crystal; symmetry; system; method; remark; result
zincblende SiC; -; fluorine substituting for carbon, ground-state configuration in each charge state; DFT-r2SCAN; not checked against measurements; "charge-state +3 relaxation volume, Fermi level pinned to the valence band edge 4.9 Å³; defect relaxation volume in charge state +3 at E_F = E_CBM 3.6 Å³; dE_f/dε_∥ ((001) biaxial strain, tension positive, charge state +3, E_F = E_VBM) -95 meV/%; strain sensitivity of the defect formation energy under [110] uniaxial tensile stress, signed minimum over orientations (q = +3, Fermi level at VBM) -59 meV/%; max. dE_f/dε over orientations (uniaxial stress ∥ [110], tensile ε > 0, q = +3, E_F = E_VBM) -41 meV/%"
hydrogenated amorphous silicon (a-Si:H) containing 10% hydrogen (H₁₂Si₁₀₈ supercell); -; reaction Si-Si + NH3 → Si-NH2 + H-Si of one molecule with one Si-Si bond, one typical site, d(Si–Si) = 2.36 Å, attacked Si bound to 4 Si, leaving Si to 4 Si, ∠(attacked–leaving–neighbor) = 88°, 102°, 111°; PBE0-D3(BJ) on r²SCAN+rVV10 geometries; "a learned potential made the glass; the search may have missed a lower form"; calculated HOMO–LUMO gap of the product cell at Γ 1.39 eV
polar orthorhombic ZrO₂ (space group 29) with cation-site Fe at 18.8% and compensating O vacancies on 4.69% of the O sublattice; -; σ = 0, Zr₂₆Fe₆O₆₁ SQS (one configuration), homogeneous P reversal through Pbcm, O anions traversing the metal planes; DFT-PBEsol; not checked against measurements; "ferroelectric switching barrier 115.5 meV per formula unit; ΔE(reversed − initial), same dopant site occupancy 19.9 meV per formula unit; spontaneous polarization P_s (half the switched charge along c) 74.7 μC cm⁻²"
amorphous oxide with a metal composition of In:Ga:Zn = 2:1:3; -; "Zn atom (bonded to 4 O; 3.58 Å from the defect) at an O vacancy holding one H (charge -1; as H on metal; the missing O was bonded to 1 In and 2 Zn; nearest metals Zn at 1.9 Å, Zn at 2.2 Å, In at 2.4 Å, In at 2.8 Å and Zn at 3.1 Å)"; DFT-r2SCAN; "such values missed their lab check; a learned potential made the glass; it may ionize in a larger cell; metals trap two of the electrons, and in HSE06 such forms are almost never as stable as charge +1"; "⁶⁷Zn NMR quadrupolar coupling parameter C_Q -24.1 MHz; electric-field-gradient (EFG) asymmetry η 0.76"
surface reaction SiH₃OC(CH₃)(CHC(CH₃)(O))(ads) → SiH₂OC(CH₃)(CHC(CH₃)(O))(ads) + H(ads) on CsCl-type RuSi(110) with Ru/Si termination; -; -; optB88-vdW//rev-vdW-DF2; "the same calculation in rev-vdW-DF2 missed its lab check; a lower, chelated state may have been missed; it probably has a faster way to split"; forward activation barrier from the adsorbed reactant 0.29 eV
an isolated pair of neutral Cl and W atoms; -; lowest electronic state found, classical scattering by the repulsive part of the potential, by centre-of-mass energy; scalar-relativistic PBE0; not checked against measurements; "σ_m at 100 eV 4.13 Å²; σ_m at 300 eV 2.57 Å²; σ_m at 1000 eV 1.37 Å²; σ_m at 3000 eV 0.704 Å²"
polar orthorhombic ZrO₂ (space group 29) with cation-site La at 6.25% and compensating O vacancies on 1.56% of the O sublattice; -; at zero stress, one Zr₃₀La₂O₆₃ SQS realization, spatially uniform switching, roles of polar and spacer layers exchanged; r²SCAN+rVV10; "this method missed its lab check; real films switch at far lower fields"; "forward intrinsic coercive field (maximum-slope estimate from the switching path) 8.1 MV/cm; intrinsic E_c from the steepest slope of the path (backward) 2.8 MV/cm"
CH₃CH₂CHC(ads) on Ir(111); -; -; rev-vdW-DF2; -; "net Bader charge of the adsorbate -0.27 e; work function change upon adsorption at one adsorbate per 1.03 nm² -0.67 eV; upper end of the adsorbate's harmonic vibrational spectrum 3018 cm^-1"
amorphous oxide with a metal composition of In:Ga:Zn = 5:1:3; -; "Ga atom (bonded to 4 O; 2.98 Å from the defect) at interstitial H (charge -1; as a hydroxyl; nearest metals Zn at 2.3 Å, Zn at 2.6 Å, Zn at 2.6 Å, In at 2.7 Å and Ga at 3.0 Å)"; HSE06 on r²SCAN geometries; "such values missed their lab check; a learned potential made the glass; it may ionize in a larger cell; metals trap two of the electrons, and in HSE06 such forms are almost never as stable as charge +1"; C_Q(⁷¹Ga) -21.3 MHz
the aqueous equilibrium [MoO2F2(H2O)2] ⇌ [MoO2F2(OH)(H2O)]⁻ + H⁺; -; -; r²SCAN-D4/SMD//B3LYP-D4 with 12 explicit outer waters; "the same calculation in ωB97M-V/SMD missed its lab check; the method's mean absolute error on like measurements is 2.6 log units"; −log₁₀ K_a (T = 25 °C) 4.0
decomposition of surface-bound CH₃C(C)C(CH₂)CH₂ to surface-bound CH₃C(C)C(CH)CH₂ and hydrogen adatom on Ru(101̄5); -; -; optB88-vdW//rev-vdW-DF2; the same calculation in rev-vdW-DF2 missed its lab check; forward activation barrier from the adsorbed reactant 1.10 eV
gas-phase H⁺ formation via e⁻ + LiH → Li + H⁺ + 2e⁻; -; -; r²SCAN-D4//ωB97X-D3(BJ); not checked against measurements; minimum energy thermochemically required for the reaction at 0 K 15.89 eV
gaseous MgMe(NH2); -; name: amido(methyl)magnesium; ωB97X-D3(BJ); -; "Mg–C interatomic distance 2.079 Å; Mg–N interatomic distance 1.896 Å; angle between the Mg–C and Mg–N bonds 180 deg"
amorphous AlN; -; reaction Al-N + H2O → Al-OH + H-N of one molecule with one Al-N bond, at one 2.04 Å bond picked for a low transition state, with the attacked Al bonded to 4 N, and the leaving N to 4 Al at angles of 87°, 114° and 116° to the bond; r²SCAN on r²SCAN+rVV10 geometries; "barely checked against measurements; a learned potential made the glass; probably about 0.2 eV too low, to judge by coupled cluster on molecules; the search is unsure in glasses with a metal"; "transition state energy E_TS (referenced to the free gas and pristine glass) 0.44 eV; reaction barrier measured from the molecule's most stable state beside the bond 0.14 eV"
clean (110) surface of molybdenum; -; "surface Mo atom (bonded to 10 Mo, and to C of the adsorbate; level with the adsorbate-free surface's top heavy atom) beside intact adsorbed CF3COOH, θ = 0.89 nm⁻²"; PBEsol ΔSCF on r²SCAN+rVV10 geometries; its lab check passed, but had no case like this; "Mo 3d5/2 core-level binding energy relative to E_F (calibrated against one experimental peak) 227.57 eV; ΔE_B(Mo 3d5/2) relative to the substrate line -0.33 eV"
an isolated pair of neutral Be and Ni atoms; -; lowest electronic state found, classical scattering by the repulsive part of the potential, Ni striking Be at rest, by laboratory energy; scalar-relativistic r²SCAN; not checked against measurements; "nuclear stopping cross-section S_n(E) at E = 751 eV 281 eV Å²; nuclear stopping cross-section S_n(E) at E = 2254 eV 461 eV Å²; nuclear stopping cross-section S_n(E) at E = 7513 eV 650 eV Å²; nuclear stopping cross-section S_n(E) at E = 22538 eV 778 eV Å²"
wurtzite CoO(0001) with 5.7 bridging OH per nm² (a model of cobalt's native oxide) versus amorphous SiO2 with 4.1 OH per nm²; -; "initial uptake of tricarbonyl(trimethylenemethane)ruthenium after the inhibitor acetylacetone (enol) (100 Pa; a layer with a one-molecule gap in each cell wherever it stays), P_prec = 10 Pa"; transition-state theory on rev-vdW-DF2//r²SCAN+rVV10 (no better than guessing on published processes); "this method missed its lab check on sticking probabilities; first steps on ideal surfaces, not a film's selectivity; one patch of a glass that a learned potential made; the limits are for a further step that takes 1 s or no time; the reference surface relaxed to a lower form; the slab has a lower form; this approach missed its lab check on selectivity; this method nearly closes the oxide's gap; uptake on oxidised Co may be too high"; "lower limit of log10 of the uptake rate on oxidized Co over that on SiO₂ at 250 °C -0.2; upper bound on log10(r_ox-Co/r_SiO₂) at 250 °C 2.2"
chlorine-on-oxygen substitutional defect in amorphous indium-gallium-zinc oxide (In:Ga:Zn molar ratio of 3:1:1); -; charge +1, as a chloride ion, with Cl bonded to In at 2.49 Å, In at 2.58 Å, In at 2.91 Å; DFT-r2SCAN; a learned potential made the glass; "wavenumber of the highest harmonic normal mode of the defect in a frozen host 276 cm^-1; net charge on that Cl (Bader partitioning) -0.65 e"
the aqueous cleavage of the Si-O bond of Si(CH3)(OH)2-OSi(OH)3 (a cluster model of a low-k organosilicate) by HF; -; 3 further explicit waters, etchant at 1 mol/L, associative path; PBE0-D3(BJ)/SMD//B3LYP-D4; "this method missed its lab check; the change with temperature is unreliable"; log10 of the Eyring rate constant per bond (s⁻¹) at 80 °C and 1 M etchant 0.5
amorphous In-Ga-Zn oxide (In:Ga:Zn = 10:1:1); -; hydroxyl's O at interstitial H (charge +1); r²SCAN with a full core hole; "such values missed their lab check; a learned potential made the glass; some sites aren't minima in HSE06; some sites include a lasting rearrangement of the glass"; "mean O K-edge absorption onset over the 7 sites bonded to 3 In (cross-section threshold 0.25 Mb, 1 eV broadening, calibrated to the measured ZnO peak) 533.25 eV; O K-edge XAS centroid (528–548 eV, 1 eV broadening, calibrated to the measured ZnO peak, averaged over 15 sites) 539.24 eV; minimum over 15 sites of the intensity-weighted mean energy of the O K-edge absorption in the 528–548 eV range, with 1 eV broadening and calibration to the measured ZnO peak 538.80 eV; highest O K-edge XAS centroid among 15 sites (528–548 eV window, 1 eV broadening, aligned to the experimental peak of ZnO) 539.77 eV; site-to-site variation (1σ) in the O K-edge XAS centroid energy across 15 sites 0.30 eV; normalized first moment of the O K-edge absorption spectrum over 528–548 eV (1 eV broadening, calibrated to the measured ZnO peak, 4-site average for O bound to 2 In) 539.31 eV"
hydroxylated (101) face of α-cristobalite SiO₂ with 4.9 OH nm⁻² present as single silanols; -; "band of the twist of NH2 bonded to Hf and N (mixed with the rock of NH2 bonded to Hf and N; bend of NH bonded to Hf and N; one mode per cell) at the reacting site after the step O-HfCl3* + N2H4 → O-HfCl2(NHNH2)* + HCl (earlier: HfCl4 binds at O-H and loses Cl as HCl), cell area 1.6 nm²"; DFT-PBEsol; "not checked against measurements; the product may have lower forms"; absolute IR intensity A per cell (E-field perpendicular to the surface) 5.4 km/mol
one Cd atom on free-standing monolayer h-BN with a single B vacancy whose 3 rim atoms are replaced by O; -; where it lands, in a periodic sheet of 71 atoms; HSE06+rVV10 on r²SCAN+rVV10 geometries; -; "energy of the highest occupied state referenced to the atom-side vacuum level -5.54 eV; lowest unoccupied molecular orbital (LUMO) energy with respect to the vacuum on the atom's side of the sheet -1.16 eV"
gas-phase reaction W(CO)5(N2) → W(CO)5 + N2; -; -; ωB97M(2)//PBE0-D3(BJ); this method missed its lab check; reaction enthalpy for bond cleavage at 298 K 103.0 kJ mol⁻¹
Si3H8 adsorbed on Si-terminated PtSi(011) (axes b < a < c); -; -; rev-vdW-DF2; -; "vibrational zero-point energy change accompanying adsorption 0.01 eV; net Bader charge of the adsorbate -0.05 e; work function change upon adsorption at one adsorbate per 1.58 nm² -0.03 eV; upper end of the adsorbate's harmonic vibrational spectrum 2145 cm^-1"
diamond cubic Si; Fd-3m; B on Si's site next to interstitial Ni, net spin 1 μB at charge 0 and 0 μB at charge -1; DFT-r2SCAN; -; "total mass-weighted distortion ΔQ (0/-1) 5.29 amu^½ Å; maximum ionic displacement between the 0 and -1 charge states 0.66 Å"
non-crystalline InGaZnO₄; -; "O atom (bonded to 1 Ga and 2 Zn; 2.84 Å from the defect) at an O vacancy (charge 0; the missing O was bonded to 2 In, 1 Ga and 1 Zn; nearest metals In at 1.8 Å, Zn at 1.9 Å, Ga at 2.2 Å, In at 2.7 Å and Zn at 3.2 Å)"; DFT-r2SCAN; "not checked against measurements; a learned potential made the glass; with the core hole its sign may differ"; "initial-state O 1s core-level shift (CLS) from the mean O binding energy in the defect-free film -0.16 eV; initial-state O 1s core-level shift (CLS) from the same atom's binding energy in the pristine structure 0.13 eV"
perovskite polymorph of BaZrO₃; -; (001) film at +1% biaxial strain, space group Fmmm, pseudocubic axes a ≤ b; DFT (LDA); "the same calculation in r2SCAN+rVV10 missed its lab check; its symmetry isn't settled; r2SCAN+rVV10 missed a lab check of how strain shifts anatase's soft mode"; "soft-mode frequency (E ∥ a) 114 cm^-1; frequency of the soft mode polarized along b 101 cm^-1; soft-mode frequency ω_s in the c direction 108 cm^-1; soft-mode fraction of the ionic dielectric constant along a 0.55; relative contribution of the soft mode to the lattice dielectric constant along b 0.66; soft-mode fraction of the ionic dielectric tensor component ε_ion,cc 0.53"
the gas-phase ligand exchange NbBr5 + AlH(CH3)2 → NbHBr4 + Al(CH3)2Br; -; -; ωB97X-D3(BJ); -; "length of the reacting Nb–Br bond in the first reactant 2.45 Å; Mayer bond order of the reacting Nb-Br bond in the first reactant 1.16; Hirshfeld partial charge on the Nb atom of the first reactant 0.61 e; reacting Al-H bond distance in reactant 2 1.59 Å; Al–H Mayer bond order in the second reactant (reacting bond) 0.94; Hirshfeld charge at the Al center of the second reactant 0.55 e"
SiMe3(NMe2) adsorbed on hydroxylated monoclinic HfO2(-111), with 2.3 terminal OH and 2.3 bridging OH per nm²; -; 0.76 intact molecules per nm²; rev-vdW-DF2//r²SCAN+rVV10; not checked against measurements; adsorption energy E_ads (negative = exothermic) -0.98 eV
porous organosilicate glass (SiCOH) with two methyl groups to three Si (modelled as Si27C18O45H54); -; reaction Si-CH3 + H2 → Si-H + CH4 of one molecule with one Si-CH3 bond, at one 1.84 Å bond picked as typical, with the attacked Si bonded to 3 O and 1 C, and the leaving C to 3 H and 1 Si at angles of 111°, 111° and 112° to the bond; r²SCAN+rVV10; "barely checked against measurements; the glass is a bond-switching model; other bonds change too; probably about 0.2 eV too low, to judge by coupled cluster on molecules"; "transition state energy E_TS (referenced to the free gas and pristine glass) 2.92 eV; reaction barrier measured from the molecule's most stable state beside the bond 2.96 eV"
Pca2₁ HfO₂ with 6.25% Ti on the cation sites; -; one Hf₃₀Ti₂O₆₄ quasi-random supercell as a single-domain (111) film, equibiaxial strain of -2%, Voigt axes set with 1 on the long axis and 3 on the polarization vector counted from the fluorite structure; DFT-r2SCAN; not checked against measurements; "elastic stiffness C44 97 GPa; elastic stiffness C55 101 GPa; elastic stiffness C66 145 GPa"
gas-phase reaction In(OEt)3 + NH3 → In(NH2)(OEt)2 + EtOH; -; -; transition-state theory on ωB97M-V//PBE0-D3(BJ); "not checked against measurements; the saddle lies below the separated products; the reactants first form a complex; the barrier from the reactants' complex may be much higher"; "common logarithm of the pseudo-unimolecular rate constant in s⁻¹ at 200 °C with the co-reactant at 100 Pa 6.1; common logarithm of the pseudo-unimolecular rate constant in s⁻¹ at 300 °C with the co-reactant at 100 Pa 5.4; common logarithm of the pseudo-unimolecular rate constant in s⁻¹ at 400 °C with the co-reactant at 100 Pa 4.9"